Computed values

Crystal & Theory & Remark & Distance to the nearest Ru atom (at the easiest hop's saddle) [Å] & Height above the clean surface's outermost atom (at the easiest hop's saddle) [Å] & Bader charge (at the easiest hop's saddle) [e] & Magnitude of its Hirshfeld spin moment (at the easiest hop's saddle) [μB] \\
\hline
single Co adatom on Ru(0001) with Al in a quarter of its top layer & PBEsol & the added element's arrangement is assumed & 2.21 & 1.56 & -0.25 & 1.68 \\